According to PBEsol on HSE06 geometries, a defect pair of fluorine replacing oxygen and titanium replacing zirconium in monoclinic zirconium(IV) oxide (charge -1, spin 1, on the O site with 3 Zr at a mean 2.09 Å, about C1 symmetry, nucleus: O with 3 Zr at 2.12 to 2.20 Å and 1 Ti at 2.24 Å, 2.24 Å from the atom with the most spin) has an isotropic part of the ¹⁷O hyperfine tensor of 2.57 MHz, a ¹⁷O dipolar hyperfine coupling T (A∥ = a$_{iso}$ + 2T) of -1.06 MHz, a C$_{Q}$(¹⁷O) of -0.75 MHz and a net unpaired spin inside the atomic Voronoi polyhedron of 0.036 electrons.

At the HSE level, substitutional iron in diamond-cubic germanium in Fd$\bar{3}$m (lowest-energy configuration for each charge state) (remark: the spin is unsure) shows a principal value of the isotropic elastic dipole tensor, P, for q = -1 and E$_{F}$ = E$_{VBM}$ (positive = expansive) of 0.9 eV.

At the HSE level, oxygen interstitial near the heterointerface of an amorphous HfO$_{2}$ film on amorphous InGa$_{3}$Zn$_{2}$O$_{8}$ (1.0 Å into amorphous InGa$_{3}$Zn$_{2}$O$_{8}$ from interface 2, bonded to 1 Hf + 1 In + 2 O at charge +2 and to 2 Hf + 1 In at charge -2) (remark: one site in one model; a metastable level; the glass itself may hold the carrier; the defect moves or rebonds away from this site; this method missed its lab check) shows a thermodynamic transition level ε(0/-1) relative to the valence band maximum of amorphous InGa$_{3}$Zn$_{2}$O$_{8}$ of 2.85 eV, a CTL (0/-1) depth below the a-InGa$_{3}$Zn$_{2}$O$_{8}$ CBM of 0.01 eV, a thermodynamic transition level ε(0/-1) relative to the valence band maximum of amorphous HfO$_{2}$ of 2.75 eV and a CTL (0/-1) depth below the a-HfO$_{2}$ CBM of 2.80 eV.

According to r²SCAN, Ni at the coincidence-site interface formed by joining Cu(111) to Ti(0001) (lowest-energy site, 1 solute per 0.66 nm², 4:3 coincidence of surface cells, 30° rotation, Ti strained -0.6% and -0.6%) (remark: an idealized interface, with no sites tried inside the Ti) has a solute-to-nearest-Ti distance for the Ni solute of 2.31 angstrom, a solute-to-nearest-Cu distance for the Ni solute of 2.41 angstrom and a site volume of the Ni solute from Voronoi tessellation of 12.2 Å³.

According to B3LYP-D4/C-PCM, the Si(NHSiH$_{3}$)(NH$_{2}$)$_{2}$-NH$_{2}$ + 2 HF reaction in water (Si–N cleavage, silicon nitride cluster model) (3 additional explicit water molecules, 1 M preassociated etchant, associative pathway) (remark: this method missed its lab check; ωB97M-V's Si-N barriers are far below those from measured etch rates) has a free energy difference at 25 °C between the two points that fix the ωB97M-V barrier (upper minus lower) of 48.4 kJ mol⁻¹.

At the B2GP-PLYP-D3(BJ)//ωB97X-D3(BJ) level, the gas-phase ion-pair formation e⁻ + Cu(nacnac)(CNMe) → Cu(CNMe)⁻ (as loosely held pieces) + nacnac⁺ (rearranged) + e⁻ (CNMe: methyl isocyanide, nacnac: N,N'-dimethyl-2,4-pentanediiminato) (remark: not checked against measurements) shows a thermochemical threshold at 0 K of 8.18 eV.

According to r²SCAN, an O atom (bonded to 2 In, 1 Ga and 1 Zn; 3.98 Å from the defect) at interstitial H (charge +1; as a hydroxyl; nearest metals Zn at 2.3 Å, In at 2.4 Å, Ga at 2.6 Å, In at 2.6 Å and Ga at 2.8 Å) in amorphous In-Ga-Zn-O (In:Ga:Zn = 1:2:1) (remark: not checked against measurements; a learned potential made the glass; without the cell's charged background, about 0.2 eV higher per unit of positive charge; with the core hole its sign may differ) has an O 1s binding energy shift in the initial-state approximation, relative to the O mean in the pristine film of 0.24 eV and a ΔE$_{B}$(O 1s, initial state) with respect to the same site in the defect-free cell of 0.33 eV.

At the r2SCAN on HSE06 geometries level, a defect pair of calcium replacing gallium and zirconium replacing gallium in beta-gallium sesquioxide in C2/m (charge +1, spin 1/2, on the Ga site with 6 O at a mean 2.00 Å and the Ga site with 6 O at a mean 2.00 Å, about C1 symmetry, nucleus: O with 3 Ga at 1.84 to 1.97 Å, 2.77 Å from the atom with the most spin) (remark: in a test radical the isotropic part was over 25% off the all-electron value) shows an isotropic part of the ¹⁷O hyperfine tensor of -20.1 MHz and a ¹⁷O dipolar hyperfine coupling T (A∥ = a$_{iso}$ + 2T) of -17.6 MHz.

According to RPBE//rev-vdW-DF2, the reaction WOF4* → WOF3* + F* on Si-terminated tetragonal WSi2(112) precovered with 5.6 I per nm² (1.24 nm² cell) (remark: the layer has a lower arrangement that the search missed; the surface itself rearranges; the layer rearranges into a higher form than its reference, and a lower one may exist; may include a further rebuilding of the surface) has an E$_{TS}$ − E(gas-phase reactant) of 1.97 eV.

At the LC-ωPBE-D3(BJ)/SMD//B3LYP-D4 with no outer waters and a literature proton hydration energy level, the aqueous-phase deprotonation [Sc(HSO$_{4}$)(H$_{2}$O)$_{6}$]²⁺ → [Sc(SO$_{4}$)(H$_{2}$O)$_{5}$]⁺ + H⁺ + H$_{2}$O (ligand, in any protonation state: sulfate) (remark: the same calculation in ωB97M-V/SMD missed its lab check; the method's mean absolute error on like measurements is 4.1 log units) shows an ionisation constant pKa at 25 °C of -9.2.

According to rev-vdW-DF2, H substituted for one Mo atom 4.6 Å beneath the Mo/Si-terminated tetragonal MoSi$_{2}$(110) surface (H against the vacancy wall, formation of the vacancy counted) (remark: this method missed its lab check on pure metals) has a replacement energy of Mo by H, with ½ H$_{2}$(g) as the H source and solid Mo as the Mo reservoir of 4.13 eV.

At the HSE level, interstitial Cl in α-quartz GeO2 in P3121 (in the lowest form on its migration path) (remark: not checked against measurements) shows a relaxation volume (charge state +1, electron reservoir at the VBM) of 16.3 Å³ and a relaxation volume ΔV$_{rel}$ of the +1 charge state, Fermi energy at the conduction band edge of 25.3 Å³.

According to ωB97M-V/SMD//B3LYP-D4, the aqueous cleavage of the Si-N bond of SiF3-NHSi(CH3)3 (a cluster model of SiCN) by water (helped by H3PO4) (3 further explicit waters, etchant at 1 mol/L, associative path) (remark: this method missed its lab check) has a Gibbs energy of the third reaction intermediate (adduct) minus the summed Gibbs energies of the individual reactants at 25 °C of -42.0 kJ mol⁻¹, a free energy of transition state TS4 relative to the separated reactants, Si-O cleavage and transfer of 2 H, 25 °C of 18.3 kJ mol⁻¹, a G(INT4, adduct) − G(separated reactants) at 25 °C of -6.4 kJ mol⁻¹, a relative free energy ΔG of the Si–N bond-breaking transition state TS5 at 25 °C (separated reactants taken as zero) of 13.1 kJ mol⁻¹ and a G$_{rel}$ of the product complex (25 °C, reference: infinitely separated reactants) of -52.7 kJ mol⁻¹.

At the rev-vdW-DF2 level, outward diffusion of C at the Ti(0001) surface (1.9 C atoms/nm², from its most stable site 2.15 to 4.3 Å deep to that up to 2.15 Å deep) (remark: this method missed its lab check; magnetic, but relaxed without spin; a whole plane shifted sideways, so it may depend on the slab's size) shows an overall energy barrier without zero-point correction of 1.61 eV, a zero-point energy correction to the barrier of -0.03 eV and a ν$_{0}$(300 °C) of 8.9e+12 s⁻¹.

At the HISS level, iron replacing titanium in anatase titanium(IV) oxide in I4$_{1}$/amd (total magnetic moment 4 μB for q = +2 and 3 μB for q = +1) (remark: the same atoms are lower as another defect; the spin is unsure; a lower electronic state was found; the host also self-traps holes; such barriers missed their lab check, and real ones can be far lower) shows a classical hole capture barrier at charge +1 from the configuration coordinate diagram of 0.00 eV and a Marcus activation energy for hole capture by the defect in charge state +1 of 0.00 eV.

At the DD-PBE0 on HSE06 geometries level, Se on N's site in wurtzite AlN in P63mc (charge 0, spin 1/2, about Cs symmetry, nucleus: Al with 4 N at 1.86 to 1.90 Å, 4.96 Å from the atom with the most spin, mean of 2 alike) shows a net unpaired spin inside the atomic Voronoi polyhedron of 0.011 electrons.

According to r2SCAN + T-matrix and Boltzmann transport, phosphorus replacing oxygen in monoclinic hafnium(IV) oxide (threefold-coordinated O site, charge state +1, P relaxed off-site into an interstitial–vacancy-like configuration, free-carrier scattering neglected, directionally averaged) (remark: this method missed its lab check on dopants that give free carriers; the defect's scattering is probably a little low; the host's anharmonic force constants fit less well than usual) has a defect concentration for a 10% reduction in lattice thermal conductivity at 300 K of 3.3e+19 cm^-3 and a defect concentration for a 50% reduction in lattice thermal conductivity at 300 K of 5.1e+20 cm^-3.

According to r2SCAN on r2SCAN+rVV10 geometries, a W atom (in F5W; bonded to 5 F, and to O of the surface) of the adsorbed product of the step O-H* + WF6 → O-WF5* + HF on GaAs(110) with one OH on each surface Ga atom and one H on each surface As atom (coverage 0.74 × 10¹⁴ cm⁻²) (remark: the surface is metastable, as it has a lower form; the product may have lower forms) has a W Bader charge (ground state) of 3.34 e.

At the r2SCAN + defect scattering theory level, interstitial N next to a vacancy of La in LaSi2 in I41/amd (remark: not checked against measurements) shows a direction-averaged residual resistivity per atomic percent in the dilute limit of 28.4 μΩ cm per at.%, a dilute-limit defect resistivity per at.% for current along a of 28.0 μΩ cm per at.% and a specific residual resistivity along the c axis (dilute limit) of 29.4 μΩ cm per at.%.

According to r2SCAN with a full core hole, an O atom (neighbours Zn at 1.98 Å (which has 4 O), Zn at 2.11 Å (3 O), In at 2.13 Å (6 O), In at 2.16 Å (5 O); 2.82 Å from the defect) at an O vacancy (charge 0; the missing O was bonded to 2 In and 1 Zn; nearest metals Zn at 1.7 Å, In at 1.8 Å, In at 2.3 Å, Ga at 3.2 Å and Ga at 3.2 Å) in amorphous InGaZnO$_{4}$ cooled from the melt at 270 K/ps (spectral broadening 1 eV, measured ZnO peak used as the energy calibration standard) (remark: not checked against measurements; a learned potential made the glass) has an O K-edge absorption cross section at the 1st of 3 peaks of 0.88 Mb, a peak absorption cross section at the oxygen K edge (2nd peak out of 3) of 0.69 Mb and a σ$_{peak}$ (O K-edge XAS, peak 3 of 3) of 0.91 Mb.

According to r2SCAN+rVV10, SiO$_{2}$(101)-supported Ag_4 (α-cristobalite phase, 2.4 –OSiMe3 and 2.4 –OH per nm² of surface) (most stable cluster geometry obtained, surface reaction not included) (remark: this method missed its lab check; may include a change of the surface itself; an atom lies within the surface; the flat form isn't level) has an E$_{f}$/atom, referenced to the bulk metal of 1.54 eV, a per-atom atomisation energy of the adsorbed cluster into gas-phase atoms, leaving the clean slab of 1.63 eV and an energy to split into supported clusters of 2 and 2 atoms of 0.80 eV.

At the rev-vdW-DF2 level, the reaction Rh(cod)(Cp)* → Rh(cod)* + (Cp)* on Rh(111) precovered with 5.7 NH per nm² (1.57 nm² cell, cod: 1,5-cyclooctadiene) (remark: this method missed its lab check on clean surfaces' barriers; the barrier may be too high, as the path starts above the reactants' lowest state; a lower path may have been missed) shows a barrier height from the adsorbed reactant to the transition state of 2.41 eV and an E$_{TS}$ − E(gas-phase reactant) of 1.36 eV.

At the HSE06 (partly with r2SCAN force constants) + T-matrix and Boltzmann transport level, tantalum replacing carbon in 4H-carborundum (4H polytype, Ta displaced from the quasi-cubic C site into a vacancy-interstitial-like configuration, q = +3, defect density 1e20 cm^-3, without phonon-carrier scattering, within the RTA at 300 K) (remark: the same calculation in r2SCAN missed its lab check on dopants that give free carriers; the defect's scattering is probably a little low; from a small supercell, whose images affect the defect strongly) shows an upper cutoff frequency for 50% of the cumulative phonon thermal conductivity of 2.1 THz and a phonon mean free path Λ corresponding to a normalized cumulative thermal conductivity of 50% of 1200 nm.

According to HSE, Si_C near the 4H-SiC(0001)/Al$_{2}$O$_{3}$ interface (0.5 Å into 4H-SiC from interface 2, the C face (000$\bar{1}$) against Al$_{2}$O$_{3}$, site bonded to 1 O + 3 Si) (remark: one site in one model; involves a charge that breaks a bond of the interface's own; this method missed its lab check) has an E$_{t}$ − E$_{v}$ (0/-2), 4H-SiC of 1.58 eV, a depth of the 0/-2 charge transition level below the conduction band edge of 4H-SiC of 1.55 eV, a thermodynamic transition level ε(0/-2) relative to the valence band maximum of amorphous Al$_{2}$O$_{3}$ of 4.04 eV and a CTL (0/-2) depth below the a-Al$_{2}$O$_{3}$ CBM of 1.40 eV.

At the r²SCAN level, a Ga atom (bonded to 4 O; 3.57 Å from the defect) at an O vacancy (charge 0; the missing O was bonded to 1 In and 2 Ga; nearest metals Ga at 1.5 Å, In at 1.6 Å, Ga at 2.6 Å, Ga at 3.3 Å and In at 3.4 Å) in amorphous In-Ga oxide (In:Ga = 1:1) (remark: such values missed their lab check; a learned potential made the glass) shows a NQCC C_Q for Ga-71 of -20.2 MHz and a quadrupole asymmetry parameter η of 0.49.

According to LAK on r2SCAN geometries, an O atom (bonded to 3 In; 3.37 Å from the defect) at interstitial H (charge -1; as a hydroxyl; nearest metals Ga at 2.3 Å, In at 2.6 Å, In at 2.8 Å, Ga at 3.0 Å and In at 3.3 Å) in amorphous In-Ga mixed oxide with a molar In-to-Ga ratio of 3:1 (remark: such values missed their lab check; a learned potential made the glass; the structure isn't a minimum in HSE06; it may ionize in a larger cell; metals trap two of the electrons, and in HSE06 such forms are almost never as stable as charge +1; includes a lasting rearrangement of the glass) has a C_Q (e²qQ/h) of ¹⁷O of 3.82 MHz.

At the r²SCAN level, Cl at the Σ9 (114)[1-10] symmetric tilt grain boundary in bcc W (one solute atom per 0.85 nm²) (remark: only its sign was checked against measurements) shows a solute-induced change in the work of separation per solute atom in the Rice-Wang model, lowest-energy site on either fracture surface (negative = embrittling) of -4.70 eV and an areal change in separation energy caused by the solute, for the most favorable site on either fracture surface of -0.88 J m⁻².

At the DD-r2SCAN level, a defect pair of phosphorus replacing silicon and a silicon monovacancy in zinc-blende Si$_{0.5}$Ge$_{0.5}$ (ordered alloy, total magnetic moment 1 μB for q = 0 and 2 μB for q = -1) (remark: the spin is unsure; the same atoms are lower as another defect; from an extrapolated curve; such barriers missed their lab check, and real ones can be far lower) shows a classical hole capture barrier at charge -1 from the configuration coordinate diagram of 0.57 eV.

According to optB86b-vdW on r2SCAN geometries, interstitial tin in WN (tungsten mononitride) in Pm$\bar{3}$m (remark: not checked against measurements; it pushes an atom of W off its site) has a heat of solution of Sn from bulk tin of 4.56 eV.

According to rev-vdW-DF2//r2SCAN+rVV10, the reaction Y* + 3 Hacnac(g) → Y vacancy holding 3 H + Y(acnac)3(g) (acnac = 4-iminopent-2-en-2-olate) at a top Y atom (originally bonded to 5 O) on clean Y$_{2}$O$_{3}$(111) slab with the bixbyite structure (lateral cell area of 1.94 nm²) (remark: r2SCAN+rVV10 missed its lab check on which materials etch) has a net reaction energy per atom removed of -0.46 eV.

At the r2SCAN molecular dynamics level, a knocked-on molybdenum atom in MoS$_{2}$ (moly disulfide) (2H stacking, CN = 6 (S), 150-atom cell, 0 K, cell parameters from r2SCAN+rVV10, launched in the [-0.32 1 -0.68 -0.47] direction, 16° off the nearest bond, miss distance 0.7 Å from the S atom 2.3 Å in front) (remark: not checked against measurements) shows a TDE for any surviving defect of 21.6 eV and a TDE for Frenkel pair production (PKA or any other atom) of 21.6 eV.

According to G0W0@ωB97X-D3(BJ)//ωB97X-D3(BJ), gaseous BMe2(CH2Ph) (name: (benzyl)dimethylborane) (remark: not checked against measurements) has a binding energy of occupied level 17, counted from the highest, with levels of like energy grouped of 21.8 eV, a binding energy of occupied level 18, counted from the highest, with levels of like energy grouped of 22.9 eV, a binding energy of occupied level 19, counted from the highest, with levels of like energy grouped of 23.4 eV, a binding energy of occupied level 20, counted from the highest, with levels of like energy grouped of 24.1 eV and a binding energy of occupied level 21, counted from the highest, with levels of like energy grouped of 26.3 eV.